Computed values

With DFT-r2SCAN, we obtain for the (011) surface plane of Y₄C₂F in No. 74 a workfunction of 3.77 eV.

With HSE06, on the structure from r²SCAN, of the electrons alone, at long wavelengths, we obtain for Ba₃Sc₂F₁₂ in No. 71 a Δn (HSE06) of 0.030 and a n_HSE06 of 1.476.

Calculations on the (101) surface plane of Sc₃AgS in No. 62 with DFT-r2SCAN yield a γ_surf of 1.21 J/m2.

Calculations on Tl₄As₂O₇ in No. 164 with Meep, on r²SCAN+rVV10 with the gap of HSE06 yield a flat-lens zone efficiency at λ = 633 nm of 40.5 %.

Calculations on Tb₂TeS₂ in No. 71 with Boltzmann equation in the hybrid HSE06 yield a wave-like tunneling fraction of κL at 300 K from the Boltzmann transport equation with HSE06 of 2.28 %, a HSE06 anisotropy ratio (max/min) of the lattice thermal conductivity at 300 K of 2.03, a lowest principal lattice thermal conductivity κ_lat at T = 300 K with the HSE06 hybrid functional of 2.19 W m-1 K-1, a mean phonon Γ/ω (HSE06, 300 K) of 5.0 % and a HSE06-BTE ⟨κl⟩ at 300 K of 3.60 W m-1 K-1.

With G₀W₀@r²SCAN, we obtain for Ti2TaGe2 in P4/mbm a τe at 2 eV (G₀W₀) of 7.9 fs, a single-shot GW inelastic MFP of excited electrons at 2 eV of 1.8 nm, a single-shot GW inelastic MFP of excited electrons at 5 eV of 0.4 nm, a G0W0 hole lifetime at 2 eV of 6.1 fs and a hole IMFP at 2 eV (G0W0) of 1.8 nm.

With r²SCAN+rVV10, we obtain for YPdAg in No. 63 a plasma frequency for light polarized along a of 4.77 eV, a b-axis plasma frequency of 3.62 eV, a plasma frequency ωp along c of 4.35 eV and an ωp (maximum over directions) of 4.77 eV.

Calculations on Y₂CuGe₄O₁₂ in No. 2 with Boltzmann equation in r²SCAN yield a relative coherence contribution to the lattice thermal conductivity at 300 K (BTE, r2SCAN) of 11.00 % and a r2SCAN Boltzmann-equation mean phonon linewidth relative to frequency at 300 K of 2.10 %.

Calculations on orthorhombic magnesium germanium nitride with DFT-r2SCAN yield a compression modulus of 162 GPa.

Calculations on spinel nickel germanate (temperature: 300) with Boltzmann equation in PBEsol (remark: without scattering by spins) yield a PBEsol-BTE ⟨κ_lat⟩ at 300 K of 31.27 W m-1 K-1, a phonon thermal conductivity κph in the direction where it is lowest, from the Boltzmann equation with the PBEsol functional at 300 K of 31.27 W m-1 K-1 and a ratio of highest to lowest directional lattice thermal conductivity at 300 K from the Boltzmann transport equation with PBEsol of 1.00.

With DD-RSH-CAM with spin-orbit coupling, we obtain for ordered Sr₀.₅Ca₀.₅O₂ in No. 5 a calculated Eg of 7.53 eV.

Calculations on the (100) surface of MgZn2S3 in Cmc21 with DFT-r2SCAN yield a valence band maximum below the vacuum level of 6.76 eV.

With r²SCAN+U, we obtain for Cs₂TlMoF₆ in No. 225 a density ρ of 5.40 g/cm^3 and a decomposition energy ΔEd (compound minus competing phases) of -24 meV atom⁻¹. Experiment gives it a density of 5.32 g/cm³ (elpasolite, powder).

With DFT-r2SCAN, we obtain for the (112) surface plane of Ba₄In₂O in No. 141 a γ_surf of 0.46 J/m2.

Calculations on Mg5CdO6 in P-3m1 with DFT-HSE06 yield a calculated Eg of 3.64 eV.

With Boltzmann equation in PBEsol, we obtain for Ag2AlBS4 in I-4 (temperature: 300) a PBEsol-BTE ⟨κ_lat⟩ at 300 K of 1.26 W m-1 K-1, a phonon thermal conductivity κph in the direction where it is lowest, from the Boltzmann equation with the PBEsol functional at 300 K of 1.13 W m-1 K-1, a ratio of highest to lowest directional lattice thermal conductivity at 300 K from the Boltzmann transport equation with PBEsol of 1.17, an average phonon linewidth-to-frequency ratio at 300 K from the Boltzmann transport equation with PBEsol of 3.29 % and a relative contribution of phonon coherences to the lattice thermal conductivity at 300 K (BTE, PBEsol) of 12.94 %.

With r²SCAN+rVV10, we obtain for ScOF in P4/mmm a density ρ of 3.64 g/cm^3 and an E_coh of 6.60 eV atom⁻¹.

With DFT-r2SCAN, we obtain for YAl₃O₆ in No. 15 a r2SCAN-calculated ε_inf of 3.26.

Calculations on ZrTiC in No. 12 with DFT-r2SCAN yield a formation energy from the elements of -0.70 eV atom⁻¹.

Calculations on LaNi₃Rh₂ in No. 65 with DFT-r2SCAN yield a density ρ of 9.45 g/cm^3, a decomposition energy ΔEd (compound minus competing phases) of 36 meV atom⁻¹, an E_coh of 5.12 eV atom⁻¹ and an electronic density of states at the Fermi level N(EF) of 1.00 per eV per atom.

Calculations on ordered Cd₀.₅Zn₀.₅Te₀.₂₅Se₀.₇₅ in No. 5 with HSE06, on the structure from r²SCAN, of the electrons alone, at long wavelengths yield a n_HSE06 of 2.537 and a Δn (HSE06) of 0.025.

Calculations on the (100) surface plane of V₁₃Re₂ in No. 2 with DFT-r2SCAN yield a γ_surf of 2.92 J/m2.

Calculations on RbGd₂CuSe₄ in No. 63 with DFT-r2SCAN yield a compression modulus of 48 GPa.

With Boltzmann equation in r²SCAN, we obtain for Ba₄Ga₂O₇ in No. 14 a r2SCAN Boltzmann-equation mean phonon linewidth relative to frequency at 300 K of 10.02 %.